Relaxed structures from a DFT study of a Si vacancy near the interface of Si3N4 on Si(111)

They can include metastable forms and reference structures, such as a clean host or a free molecule. Learned potentials proposed many of the starting structures, and made any amorphous part.

A periodic cell (H25N83Si171, charge -2), relaxed in r2SCAN:
279
Lattice="11.5491 0 0 0 13.3358 0 -0.9832 0.6514 26.3475" pbc="T T T"
Si 1.607 3.43 0.506
Si 7.414 6.542 0.453
Si 11.135 6.716 0.469
Si 3.609 6.954 0.567
Si 5.261 3.637 0.723
Si 1.782 10.216 0.673
Si 5.677 10.243 0.731
Si 3.493 0.252 0.815
Si 11.224 0.345 0.754
Si 9.315 10.271 0.936
Si 9.338 3.418 1.007
Si 7.49 0.221 1.167
Si 1.631 5.726 1.175
Si 11.312 9.031 1.294
Si 7.467 8.892 1.406
Si 5.439 5.799 1.533
Si 3.679 9.127 1.472
Si 1.58 12.438 1.519
Si 3.469 2.461 1.649
Si 7.251 2.514 1.626
Si 9.311 5.702 1.596
Si 5.462 12.45 1.574
Si 11.32 2.449 1.737
Si 9.431 12.45 1.827
Si 1.69 5.726 3.65
Si 11.329 9.058 3.743
Si 7.435 9.032 3.812
Si 3.637 9.072 3.836
Si 5.484 5.796 3.891
Si 9.347 5.751 3.944
Si 1.64 12.464 3.898
Si 5.466 12.484 3.923
Si 11.304 2.432 4.049
Si 7.372 2.472 3.968
Si 3.542 2.582 4.025
Si 9.42 12.433 4.109
Si 1.681 7.916 4.543
Si 9.392 7.997 4.627
Si 3.567 11.299 4.624
Si 7.405 11.3 4.622
Si 5.446 1.383 4.749
Si 7.398 4.681 4.731
Si 11.326 4.682 4.669
Si 5.535 7.983 4.707
Si 11.339 11.257 4.699
Si 1.686 1.342 4.786
Si 9.322 1.348 4.761
Si 3.539 4.846 4.854
Si 1.83 7.641 6.918
Si -0.26 4.607 7.047
Si 5.352 7.721 7.04
Si 9.375 7.989 6.993
Si -0.167 11.246 7.035
Si 3.588 11.265 6.969
Si 7.344 11.281 6.994
Si 9.329 1.26 7.111
Si 1.714 1.445 7.134
Si 5.44 1.483 7.101
Si 7.44 4.636 7.083
Si 3.579 5.753 7.479
Si -0.243 6.839 7.73
Si 1.746 9.981 7.675
Si 9.353 10.232 7.697
Si -0.205 0.207 7.828
Si 7.427 6.875 7.762
Si 5.453 10.044 7.756
Si 3.6 13.51 7.785
Si 7.329 0.211 7.858
Si 9.351 3.482 7.857
Si 1.795 3.778 7.856
Si 5.391 3.81 7.887
Si 3.629 6.577 9.954
Si 1.715 10.111 9.999
Si 9.349 10.16 10.02
Si -0.224 6.788 10.087
Si 7.401 6.803 10.12
Si 5.466 10.125 10.122
Si 3.623 13.463 10.118
Si 1.617 3.51 10.208
Si 5.58 3.513 10.242
Si 9.34 3.452 10.236
Si -0.253 13.523 10.196
Si 7.383 13.466 10.249
Si 3.558 8.857 10.723
Si -0.249 9.05 10.69
Si 3.603 2.365 10.813
Si 7.437 9.04 10.812
Si 1.699 12.345 10.837
Si 9.352 5.722 10.854
Si 9.364 12.348 10.859
Si 1.696 5.727 11.008
Si -0.281 2.414 11.107
Si 5.525 5.705 11.114
Si 5.452 12.316 11.075
Si 7.434 2.327 11.16
Si -0.274 9.064 12.982
Si 3.601 2.34 13.111
Si 3.478 8.98 13.07
Si 7.397 9.065 13.131
Si 9.353 5.788 13.179
Si 9.376 12.332 13.184
Si 1.673 12.424 13.177
Si 1.769 5.788 13.394
Si -0.302 2.547 13.538
Si 5.391 12.292 13.521
Si 7.465 2.29 13.637
Si 5.593 5.722 13.553
Si 9.364 8.034 13.858
Si -0.202 11.239 13.866
Si 1.665 1.343 14.009
Si 5.433 8.072 13.982
Si 7.445 11.229 14.002
Si 3.639 4.468 14.081
Si 1.531 8.041 14.059
Si 3.384 11.074 14.114
Si -0.255 5.019 14.197
Si 9.53 1.052 14.279
Si 5.306 1.191 14.321
Si 7.627 4.647 14.337
H 7.626 11.035 15.477
N 9.673 8.22 15.584
N 5.393 8.714 15.6
N 0.144 11.215 15.616
N 1.947 1.435 15.726
N 3.525 3.864 15.69
H 7.096 2.148 15.79
N -0.551 5.87 15.823
N 1.035 8.424 15.793
N 2.998 10.435 15.779
H 9.372 9.122 15.943
N 9.849 13.58 15.851
N 8.083 4.809 16.043
N 4.768 1.215 16.067
H 6.172 8.406 16.177
Si 3.331 2.227 16.304
Si -0.429 7.613 16.299
Si 1.328 10.1 16.303
H 1.528 0.759 16.367
H -0.315 3.163 16.642
Si 9.711 5.011 16.636
Si 4.303 9.573 16.601
Si -0.587 12.391 16.643
N 7.147 2.25 16.805
N 10.27 3.39 16.856
Si 8.768 13.361 17.188
Si 7.096 3.94 17.262
Si 4.015 4.382 17.272
N 7.046 13.013 17.263
Si 5.937 1.149 17.364
N 5.619 4.607 17.521
H 3.222 7.638 17.494
H 8.182 7.864 17.536
H 3.512 12.437 17.562
H 1.983 5.428 17.66
N 5.217 10.575 17.66
N 9.671 11.906 17.659
N 0.643 13.051 17.723
N 3.665 8.508 17.777
N 3.242 2.859 17.89
N 2.922 5.518 18.033
N 10.837 8.161 18.043
N 1.001 10.4 18.014
Si 6.61 11.507 18.026
H 0.305 0.556 18.186
N 9.571 5.808 18.164
Si 9.641 2.718 18.286
N 9.386 1.042 18.429
Si 9.276 7.435 18.397
N 7.847 10.364 18.528
N 3.218 12.164 18.495
N 8.165 3.608 18.646
Si 1.553 11.939 18.701
H 10.102 5.385 18.918
N 5.13 1.434 19.015
Si 0.087 9.343 19.031
Si 9.243 11.218 19.132
H 0.154 3.512 19.159
Si 4.45 11.156 19.158
Si 4.436 8.378 19.288
N -0.602 2.899 19.437
N 6.128 8.118 19.368
H 7.332 1.076 19.539
Si 3.753 2.549 19.451
N 5.88 12.069 19.473
Si 3.068 5.574 19.741
Si 7.343 9.26 19.679
Si 8.692 0.673 19.938
H 1.633 1.711 19.93
N 8.477 7.783 19.995
N 10.346 10.165 20.003
N 3.704 7.123 20.136
Si 7.785 4.183 20.176
Si 5.583 13.585 20.168
N 4.054 4.158 20.272
N 6.599 5.42 20.289
N 4.125 9.817 20.252
N 8.592 12.333 20.305
N 1.181 9.006 20.352
N 1.509 11.977 20.439
N 2.434 1.97 20.502
N 1.516 6.112 20.531
Si 6.827 7.019 20.471
Si 2.201 7.691 20.824
H 9.083 7.887 20.817
N 9.277 4.529 20.939
Si 10.373 3.166 21.012
N 9.169 1.819 21.155
N 6.767 3.242 21.237
Si 5.497 4.416 21.225
N 7.196 9.946 21.214
N 4.371 12.974 21.27
Si 1.36 10.498 21.368
N 6.577 0.654 21.565
Si 2.77 12.523 21.625
Si 7.735 11.562 21.711
N 0.333 3.923 21.791
Si 10.212 10.118 21.783
Si 0.659 5.584 21.907
Si 7.611 1.966 21.976
Si 3.771 9.654 22.027
N 6.526 7.367 22.141
Si 2.072 1.961 22.219
N 2.744 10.941 22.331
N 2.736 8.263 22.366
Si 9.422 5.05 22.529
N 10.704 6.221 22.523
Si 6.601 8.988 22.549
N 0.149 10.457 22.515
N 9.117 11.185 22.595
Si 5.49 13.154 22.577
N 9.607 8.715 22.751
N 2.425 13.677 22.789
N 5.176 5.004 22.864
N 6.527 11.902 23.009
H 2.606 5.501 23.104
N 5.077 9.564 23.065
N 0.601 1.93 23.204
N 3.334 2.703 23.243
N 8.049 5.52 23.321
N 1.686 5.903 23.283
N 9.949 3.624 23.404
Si 6.451 6.126 23.392
Si 0.099 3.537 23.499
N 7.816 1.912 23.671
Si 10.481 7.495 23.651
Si 1.978 7.564 23.774
Si 8.905 9.94 23.791
N 4.967 0.594 24.014
Si 3.299 1.092 24.047
Si 4.384 3.87 24.005
N 0.428 8.231 24.12
N 7.287 9.549 24.08
Si 5.94 10.669 24.08
Si 0.197 9.971 24.181
Si 6.36 1.549 24.569
Si 9.122 2.688 24.599
Si 0.588 1.734 24.921
N 5.606 3.01 24.861
N 10.175 10.183 24.895
Si 8.346 5.727 25.01
H 3.918 7.974 24.964
H 2.042 11.197 24.988
N 6.721 6.473 25.145
N 9.672 6.904 25.122
N 0.631 3.513 25.169
H 6.277 3.685 25.227
N 2.964 7.69 25.165
H 4.959 12.281 25.227
H 3.308 5.547 25.325
N 1.13 10.862 25.273
H 10.13 11.09 25.34
N 2.174 1.038 25.41
N 10.348 1.491 25.362
N 3.853 4.696 25.393
N 5.051 11.275 25.381
N 8.535 4.058 25.598
H 7.678 13.362 25.625
H 8.151 11.313 25.841
N 7.068 0.794 25.876

A periodic cell (H25N83Si171, charge +1, net moment 1 μB), relaxed in r2SCAN:
279
Lattice="11.5491 0 0 0 13.3358 0 -0.9832 0.6514 26.3475" pbc="T T T"
Si 1.597 3.387 0.482
Si 7.417 6.503 0.453
Si 11.127 6.681 0.47
Si 3.605 6.923 0.566
Si 11.21 0.309 0.729
Si 5.262 3.598 0.694
Si 1.78 10.179 0.659
Si 5.679 10.211 0.718
Si 3.477 0.181 0.761
Si 9.311 10.235 0.93
Si 9.328 3.385 1.001
Si 7.478 0.184 1.148
Si 1.63 5.685 1.171
Si 11.308 8.996 1.255
Si 7.464 8.855 1.392
Si 3.466 2.378 1.545
Si 5.431 5.756 1.526
Si 3.679 9.098 1.458
Si 1.559 12.392 1.489
Si 5.45 12.412 1.55
Si 7.242 2.478 1.604
Si 9.304 5.663 1.604
Si 11.31 2.411 1.714
Si 9.419 12.419 1.805
Si 1.644 5.682 3.654
Si 11.314 9.002 3.717
Si 3.626 9.046 3.815
Si 7.431 8.987 3.797
Si 3.525 2.378 3.875
Si 7.356 2.414 3.942
Si 5.489 5.74 3.888
Si 9.316 5.71 3.948
Si 1.609 12.389 3.858
Si 5.461 12.416 3.892
Si 11.277 2.376 4.022
Si 9.407 12.388 4.085
Si 1.686 7.887 4.534
Si 3.545 4.596 4.615
Si 11.292 4.625 4.649
Si 9.38 7.951 4.628
Si 3.552 11.269 4.607
Si 7.396 11.262 4.612
Si 1.645 1.252 4.737
Si 5.443 1.309 4.714
Si 9.302 1.303 4.749
Si 7.371 4.605 4.748
Si 5.513 7.947 4.678
Si 11.314 11.199 4.682
Si 1.734 7.83 6.924
Si 3.575 11.276 6.946
Si 5.359 1.507 7.047
Si 3.646 4.426 6.974
Si 11.277 4.625 7.009
Si 5.514 7.943 7.03
Si 9.366 7.973 6.987
Si -0.241 11.233 7.018
Si 7.35 11.357 6.983
Si 1.616 1.254 7.083
Si 9.294 1.272 7.096
Si 7.455 4.622 7.091
Si 1.703 10.095 7.71
Si 9.311 10.222 7.717
Si 1.658 3.495 7.829
Si 3.678 6.668 7.794
Si -0.235 6.837 7.763
Si 7.435 6.842 7.81
Si 5.478 10.189 7.802
Si 3.582 13.499 7.778
Si 11.246 13.481 7.839
Si 7.284 0.296 7.868
Si 9.355 3.474 7.883
Si 1.696 10.161 10.029
Si 9.35 10.187 10.036
Si -0.223 6.822 10.107
Si 3.632 13.433 10.111
Si 1.637 3.536 10.204
Si 3.633 6.764 10.161
Si 7.446 6.839 10.153
Si 5.495 10.184 10.163
Si -0.261 13.542 10.205
Si 9.368 3.483 10.253
Si 7.38 13.491 10.258
Si 5.593 3.499 10.637
Si -0.252 9.081 10.715
Si 3.588 2.341 10.76
Si 3.564 9.01 10.834
Si 7.45 9.076 10.85
Si 9.375 5.739 10.89
Si 1.688 12.379 10.862
Si 9.362 12.373 10.882
Si 1.688 5.758 11.018
Si -0.262 2.431 11.123
Si 5.471 12.356 11.124
Si 7.524 2.311 11.246
Si 5.565 5.786 11.152
Si -0.264 9.087 13.002
Si 3.665 2.381 13.092
Si 9.374 5.812 13.206
Si 3.488 9.04 13.151
Si 7.418 9.093 13.166
Si 1.683 12.44 13.195
Si 9.388 12.357 13.207
Si 1.784 5.814 13.403
Si -0.267 2.583 13.556
Si 5.618 5.75 13.6
Si 5.408 12.313 13.56
Si 7.523 2.303 13.701
Si 9.381 8.056 13.884
Si -0.193 11.258 13.889
Si 1.693 1.358 13.988
Si 5.454 8.114 14.014
Si 7.464 11.256 14.032
Si 3.654 4.495 14.085
Si 1.538 8.068 14.082
Si -0.236 5.042 14.22
Si 3.396 11.12 14.176
Si 9.578 1.065 14.317
Si 5.344 1.209 14.339
Si 7.661 4.666 14.365
H 7.65 11.051 15.501
N 9.692 8.227 15.599
N 5.405 8.718 15.632
N 0.158 11.222 15.624
N 1.989 1.428 15.694
N 3.529 3.87 15.676
H 7.076 2.161 15.797
N -0.529 5.873 15.832
N 1.047 8.432 15.801
N 3.008 10.458 15.814
N 9.874 13.581 15.866
H 9.368 9.111 15.984
N 4.794 1.232 16.06
N 8.106 4.824 16.056
H 6.169 8.394 16.221
H 1.605 0.709 16.315
Si 3.354 2.235 16.302
Si -0.413 7.62 16.326
Si 1.337 10.109 16.327
Si 4.31 9.58 16.637
H -0.291 3.173 16.683
Si 9.736 5.009 16.657
Si -0.564 12.394 16.668
N 7.16 2.259 16.809
N 10.278 3.379 16.842
Si 8.782 13.353 17.201
Si 7.104 3.95 17.27
Si 4.018 4.395 17.27
N 7.058 13.011 17.262
Si 5.957 1.15 17.378
N 5.625 4.629 17.485
H 3.226 7.636 17.508
H 8.203 7.837 17.541
H 3.53 12.429 17.583
H 1.981 5.426 17.667
N 5.228 10.577 17.68
N 9.689 11.903 17.67
N 0.681 13.058 17.717
N 3.663 8.509 17.793
N 3.257 2.866 17.879
N 2.924 5.524 18.03
N 0.999 10.405 18.024
Si 6.624 11.505 18.039
N 10.851 8.156 18.052
H 0.368 0.581 18.164
N 9.608 5.799 18.181
Si 9.642 2.714 18.282
N 9.389 1.041 18.433
Si 9.291 7.422 18.418
N 7.861 10.358 18.531
N 3.233 12.161 18.516
N 8.169 3.612 18.644
Si 1.568 11.938 18.714
H 10.128 5.37 18.94
N 5.134 1.431 19.01
Si 0.097 9.339 19.046
Si 9.255 11.21 19.143
H 0.164 3.508 19.154
Si 4.466 11.157 19.186
Si 4.442 8.375 19.303
Si 3.756 2.549 19.446
N -0.599 2.9 19.425
N 6.135 8.114 19.367
H 7.339 1.063 19.545
N 5.901 12.07 19.483
Si 3.071 5.571 19.743
Si 7.351 9.254 19.683
Si 8.7 0.664 19.946
H 1.654 1.657 19.916
N 8.484 7.774 20.003
N 10.353 10.153 20.013
N 3.71 7.116 20.145
Si 7.788 4.18 20.178
Si 5.589 13.585 20.17
N 4.059 4.152 20.263
N 6.599 5.414 20.282
N 4.137 9.812 20.268
N 8.605 12.326 20.316
N 1.193 8.999 20.358
N 1.508 11.966 20.445
N 2.435 1.974 20.484
N 1.52 6.104 20.534
Si 6.829 7.012 20.471
Si 2.206 7.682 20.833
H 9.085 7.876 20.829
N 9.281 4.523 20.938
Si 10.376 3.159 20.999
N 9.173 1.817 21.156
N 6.77 3.238 21.233
Si 5.5 4.409 21.218
N 7.206 9.936 21.22
N 4.375 12.952 21.262
Si 1.365 10.488 21.377
N 6.571 0.655 21.57
Si 2.772 12.508 21.619
Si 7.747 11.55 21.718
N 0.333 3.91 21.786
Si 10.216 10.101 21.792
Si 0.661 5.572 21.907
Si 7.61 1.962 21.973
Si 3.773 9.645 22.039
N 6.525 7.356 22.142
Si 2.062 1.957 22.199
N 2.746 10.933 22.34
N 2.735 8.253 22.379
Si 9.422 5.04 22.527
N 10.706 6.206 22.528
N 0.153 10.435 22.525
Si 6.605 8.976 22.552
N 9.126 11.17 22.608
Si 5.49 13.136 22.572
N 9.61 8.698 22.766
N 2.418 13.674 22.761
N 5.175 4.99 22.862
N 6.536 11.894 23.014
H 2.607 5.488 23.1
N 5.082 9.552 23.073
N 0.585 1.911 23.183
N 3.321 2.694 23.24
N 8.045 5.508 23.32
N 1.686 5.884 23.287
N 9.944 3.621 23.413
Si 6.446 6.114 23.385
Si 0.091 3.518 23.487
N 7.805 1.907 23.67
Si 10.482 7.476 23.657
Si 1.976 7.544 23.777
Si 8.908 9.925 23.8
Si 3.291 1.074 24.02
Si 4.379 3.855 23.993
N 4.957 13.91 24.01
N 0.426 8.207 24.143
N 7.291 9.534 24.09
Si 5.947 10.658 24.078
Si 0.199 9.947 24.183
Si 6.348 1.532 24.56
Si 9.114 2.673 24.588
Si 0.576 1.697 24.89
N 5.593 2.993 24.869
N 10.178 10.176 24.915
Si 8.342 5.703 25.001
H 3.911 7.968 24.972
H 2.044 11.184 24.979
N 9.671 6.874 25.134
N 0.628 3.479 25.158
H 6.279 3.67 25.201
N 6.718 6.451 25.153
N 2.964 7.66 25.175
H 4.937 12.259 25.22
H 3.326 5.553 25.314
N 1.142 10.831 25.273
H 10.141 11.114 25.298
N 2.152 0.981 25.373
N 10.339 1.465 25.352
N 3.855 4.691 25.384
N 5.056 11.257 25.383
N 8.525 4.039 25.601
H 7.655 13.328 25.6
H 8.134 11.278 25.843
N 7.059 0.767 25.864

A periodic cell (H25N83Si171, net moment 2 μB), relaxed in r2SCAN:
279
Lattice="11.5491 0 0 0 13.3358 0 -0.9832 0.6514 26.3475" pbc="T T T"
Si 1.589 3.383 0.497
Si 7.402 6.494 0.465
Si 11.099 6.677 0.493
Si 3.592 6.917 0.578
Si 11.205 0.303 0.733
Si 5.254 3.594 0.708
Si 1.769 10.173 0.668
Si 5.671 10.2 0.712
Si 3.474 0.178 0.769
Si 9.298 10.228 0.933
Si 9.32 3.378 1.012
Si 7.471 0.186 1.158
Si 1.603 5.687 1.169
Si 11.292 8.991 1.275
Si 7.453 8.842 1.394
Si 5.42 5.748 1.549
Si 3.668 9.091 1.464
Si 1.554 12.387 1.494
Si 5.448 12.397 1.542
Si 3.462 2.375 1.571
Si 7.236 2.481 1.63
Si 9.27 5.644 1.646
Si 11.301 2.402 1.724
Si 9.412 12.412 1.808
Si 1.591 5.688 3.638
Si 11.287 8.992 3.729
Si 3.612 9.037 3.822
Si 7.421 8.966 3.8
Si 3.523 2.378 3.913
Si 5.466 5.722 3.92
Si 1.604 12.379 3.865
Si 5.459 12.39 3.881
Si 7.347 2.415 3.974
Si 11.272 2.368 4.032
Si 9.236 5.661 4.021
Si 9.4 12.381 4.089
Si 1.662 7.889 4.534
Si 3.485 4.623 4.591
Si 9.358 7.918 4.641
Si 7.397 11.236 4.607
Si 3.548 11.257 4.612
Si 1.64 1.243 4.743
Si 5.452 1.269 4.703
Si 11.252 4.616 4.662
Si 5.498 7.937 4.689
Si 11.303 11.193 4.69
Si 9.298 1.295 4.762
Si 7.272 4.554 4.92
Si 3.451 4.66 6.928
Si 1.671 7.891 6.926
Si 5.512 1.237 7.03
Si 11.227 4.593 7.023
Si 5.508 7.947 7.041
Si 9.342 7.898 7.001
Si -0.254 11.249 7.027
Si 3.577 11.26 6.952
Si 7.401 11.267 6.981
Si 1.668 1.259 7.085
Si 9.325 1.27 7.11
Si 7.2 4.473 7.375
Si 1.677 10.128 7.712
Si 9.333 10.147 7.721
Si 1.622 3.502 7.836
Si -0.251 6.807 7.765
Si 3.596 6.805 7.803
Si 7.392 6.787 7.842
Si 5.489 10.18 7.805
Si -0.269 13.499 7.842
Si 3.609 13.466 7.791
Si 9.292 3.47 7.91
Si 7.398 13.481 7.874
Si 1.717 10.188 10.032
Si 9.377 10.196 10.041
Si 5.784 3.61 10.064
Si -0.207 6.827 10.11
Si 3.669 13.497 10.118
Si 1.715 3.533 10.204
Si 3.656 6.787 10.169
Si 7.453 6.88 10.173
Si 5.515 10.203 10.167
Si -0.227 13.558 10.211
Si 9.421 3.477 10.265
Si 7.424 13.5 10.264
Si 3.76 2.438 10.687
Si -0.225 9.09 10.715
Si 3.583 9.029 10.834
Si 9.385 5.748 10.88
Si 7.474 9.106 10.86
Si 1.73 12.411 10.859
Si 9.398 12.383 10.883
Si 1.711 5.763 11.005
Si -0.201 2.448 11.118
Si 5.599 5.745 11.093
Si 5.496 12.378 11.113
Si 7.51 2.371 11.16
Si 3.697 2.398 13.031
Si -0.25 9.093 13.002
Si 3.501 9.055 13.148
Si 9.388 5.818 13.197
Si 7.425 9.104 13.174
Si 9.407 12.359 13.204
Si 1.702 12.456 13.191
Si 1.803 5.816 13.394
Si -0.248 2.582 13.545
Si 5.628 5.746 13.544
Si 7.514 2.325 13.641
Si 5.426 12.332 13.552
Si 9.392 8.062 13.878
Si -0.173 11.267 13.881
Si 1.73 1.383 13.95
Si 5.46 8.104 14
Si 7.477 11.268 14.032
Si 3.677 4.495 14.066
Si 1.553 8.072 14.076
Si -0.22 5.044 14.207
Si 3.412 11.134 14.172
Si 9.578 1.078 14.293
Si 5.356 1.233 14.312
Si 7.664 4.673 14.342
H 7.661 11.071 15.503
N 9.702 8.232 15.597
N 5.397 8.693 15.629
N 0.168 11.231 15.622
N 2.008 1.45 15.665
N 3.548 3.886 15.667
H 7.117 2.16 15.787
N -0.519 5.877 15.826
N 1.058 8.437 15.801
N 3.017 10.465 15.814
N 9.874 13.594 15.857
N 4.808 1.248 16.045
N 8.108 4.828 16.042
H 9.386 9.121 15.976
H 6.145 8.343 16.225
H 1.614 0.73 16.275
Si 3.369 2.249 16.284
Si -0.403 7.622 16.318
Si 1.345 10.116 16.322
Si 9.739 5.015 16.64
Si 4.316 9.577 16.628
H -0.292 3.172 16.663
Si -0.56 12.406 16.657
N 7.176 2.261 16.8
N 10.283 3.388 16.841
Si 8.786 13.365 17.192
Si 7.113 3.953 17.259
Si 4.029 4.402 17.262
N 7.062 13.017 17.26
Si 5.964 1.159 17.361
N 5.635 4.627 17.496
H 3.229 7.641 17.506
H 8.203 7.849 17.536
H 3.532 12.434 17.581
H 1.992 5.435 17.659
N 5.234 10.576 17.675
N 9.694 11.913 17.664
N 0.685 13.064 17.712
N 3.666 8.514 17.793
N 3.263 2.872 17.868
N 2.931 5.528 18.03
N 1.004 10.409 18.023
Si 6.628 11.51 18.032
N 10.856 8.159 18.05
H 0.38 0.593 18.153
N 9.606 5.805 18.168
Si 9.647 2.722 18.278
N 9.394 1.048 18.431
Si 9.294 7.429 18.406
N 7.865 10.363 18.528
N 3.236 12.163 18.514
N 8.174 3.618 18.642
Si 1.569 11.944 18.709
H 10.146 5.383 18.916
N 5.139 1.435 19.002
Si 0.1 9.344 19.042
Si 9.26 11.218 19.137
H 0.167 3.514 19.154
Si 4.469 11.158 19.178
Si 4.442 8.378 19.302
Si 3.76 2.554 19.435
N -0.596 2.908 19.425
N 6.136 8.117 19.368
H 7.342 1.07 19.543
N 5.902 12.072 19.479
Si 3.072 5.574 19.742
Si 7.354 9.257 19.677
Si 8.704 0.671 19.941
H 1.656 1.66 19.915
N 8.486 7.777 19.997
N 10.355 10.158 20.01
N 3.709 7.12 20.147
Si 7.789 4.184 20.175
Si 5.591 13.589 20.163
N 4.06 4.156 20.262
N 6.6 5.417 20.285
N 4.137 9.815 20.265
N 8.608 12.332 20.312
N 1.193 9.003 20.358
N 1.509 11.971 20.443
N 2.439 1.98 20.482
N 1.519 6.106 20.538
Si 6.833 7.015 20.47
Si 2.204 7.685 20.836
H 9.089 7.878 20.822
N 9.28 4.527 20.943
Si 10.376 3.165 20.998
N 9.175 1.821 21.156
N 6.771 3.241 21.232
Si 5.5 4.412 21.218
N 7.207 9.938 21.215
N 4.376 12.96 21.259
Si 1.364 10.493 21.376
N 6.573 0.657 21.565
Si 2.774 12.513 21.616
Si 7.747 11.553 21.712
N 0.33 3.914 21.792
Si 10.217 10.102 21.79
Si 0.658 5.575 21.913
Si 7.611 1.964 21.972
Si 3.772 9.648 22.035
N 6.529 7.358 22.142
Si 2.064 1.962 22.199
N 2.747 10.938 22.337
N 2.732 8.256 22.383
Si 9.418 5.039 22.535
N 10.703 6.205 22.542
Si 6.607 8.979 22.547
N 0.154 10.436 22.525
N 9.125 11.172 22.603
Si 5.492 13.142 22.568
N 9.609 8.699 22.767
N 2.42 13.678 22.76
N 5.172 4.993 22.864
N 6.535 11.896 23.008
H 2.608 5.494 23.099
N 5.082 9.553 23.066
N 0.587 1.915 23.187
N 3.321 2.697 23.243
N 8.04 5.506 23.327
N 1.686 5.887 23.289
N 9.942 3.622 23.423
Si 6.442 6.116 23.389
Si 0.089 3.519 23.494
N 7.805 1.907 23.671
Si 10.474 7.476 23.67
Si 1.973 7.547 23.783
Si 8.906 9.929 23.797
Si 3.291 1.077 24.023
Si 4.378 3.859 24
N 4.958 13.913 24.008
N 0.421 8.207 24.146
N 7.289 9.538 24.084
Si 5.945 10.659 24.072
Si 0.195 9.947 24.185
Si 6.347 1.537 24.562
Si 9.111 2.673 24.596
Si 0.575 1.699 24.896
N 5.592 2.996 24.871
N 10.174 10.176 24.912
Si 8.331 5.701 25.01
H 3.908 7.956 24.987
H 2.041 11.177 24.993
N 9.653 6.878 25.147
N 0.625 3.478 25.166
H 6.274 3.67 25.215
N 6.707 6.448 25.158
N 2.957 7.657 25.184
H 4.935 12.254 25.222
H 3.316 5.546 25.327
N 1.134 10.829 25.28
H 10.136 11.105 25.316
N 2.153 0.984 25.377
N 10.337 1.464 25.354
N 3.85 4.688 25.393
N 5.05 11.251 25.377
N 8.518 4.038 25.609
H 7.66 13.346 25.612
H 8.125 11.271 25.844
N 7.058 0.782 25.872
